{"compound": "PtSi", "space_group": "P4/nmm", "experiment": "PtSi (B31, Pnma): band gap 0 eV (a metal, no gap)", "method": "DFT-r2SCAN", "computed band gap [eV]": 0.00}
{"compound": "ScNi2P2", "space_group": "I4/mmm, tetragonal", "method": "DFT-r2SCAN", "computed band gap [eV]": 0.00}
{"compound": "RbCuPtSe3", "space_group": "P21/m", "method": "r²SCAN+rVV10", "computed band gap [eV]": 0.00}
{"compound": "ZrTa", "space_group": "P4/nmm, tetragonal", "method": "DFT-r2SCAN", "computed band gap [eV]": 0.00}
{"compound": "Nb2PtZn", "space_group": "Pmmm, orthorhombic", "method": "DFT-r2SCAN", "computed band gap [eV]": 0.00}
{"compound": "Rb5PuO6", "space_group": "C2/m, monoclinic", "method": "DFT-HSE06", "computed band gap [eV]": 3.47}
{"compound": "KAgMgF4", "space_group": "I4mm, tetragonal", "method": "DFT-HSE06", "computed band gap [eV]": 4.65}
{"compound": "Cs2Ac2PaS6", "space_group": "C2/m", "method": "DFT-HSE06", "computed band gap [eV]": 2.17}